With SCAN, we obtain for SiGe4C3 in P-43m, cubic a formation energy of 0.59 eV per atom.
With GGA-PBEsol, we obtain for Ga2AlInAs2Bi2 in Pm, monoclinic a formation energy of -0.08 eV per atom.
With GGA-PBEsol, we obtain for TaRuNiAl in P4mm, tetragonal (remark: doubtful: it includes the strain energy of another functional's geometry) a formation energy of -0.44 eV per atom.
With GGA-PBEsol, we obtain for a 2D sheet of W2MoS6 in Cm, monoclinic (1 layer) (remark: doubtful: it includes the strain energy of another functional's geometry) a formation energy of -0.98 eV per atom.
Calculations on AuCu3Sn4 in P-3m1, trigonal with MACE-MPA-0 (machine-learned potential) yield a formation energy of -0.07 eV per atom.
With r²SCAN, we obtain for Au4PbSiP4 in Amm2 (remark: doubtful: it includes the strain energy of another functional's geometry) a formation energy of -0.03 eV per atom.
Calculations on MgZn3Cl8 in P1, triclinic with GGA-PBEsol yield a formation energy of -1.32 eV per atom.
Calculations on YInZn2Si2N6 in P1 with r²SCAN yield a formation energy of -0.97 eV per atom.
With r²SCAN, we obtain for Y2Hf2O7 (yttrium hafnate) in C2/m, monoclinic a formation energy of -3.75 eV per atom.
Calculations on Pd3Cu3In2 in Pmm2, orthorhombic with r2SCAN+rVV10 (remark: doubtful: it includes the strain energy of another functional's geometry) yield a formation energy of -0.31 eV per atom.
With GGA-PBEsol, we obtain for Co2Ag in I4/mmm, tetragonal a formation energy of 0.27 eV per atom.
With PBE+D3, we obtain for zincblende aluminium arsenide (remark: doubtful: it includes the strain energy of another functional's geometry) a formation energy of -0.48 eV per atom. As measured, it has a formation enthalpy of -116.32 kJ/mol (298.15 K).
With PBE+D3(BJ), we obtain for Bi2CdS4 in I-42d (remark: doubtful: it includes the strain energy of another functional's geometry) a formation energy of -0.49 eV per atom.
With TPSS, we obtain for YAl3N4 in Cmmm (remark: doubtful: it includes the strain energy of another functional's geometry) a formation energy of -1.23 eV per atom.
With TPSS, we obtain for CaMg4Hf in P-6m2, hexagonal (remark: doubtful: it includes the strain energy of another functional's geometry) a formation energy of 0.15 eV per atom.
Calculations on MoP (molybdenum monophosphide) in P6_3/mmc, hexagonal with PET-MAD-S 1.6 (machine-learned potential) yield a formation energy of -0.66 eV per atom.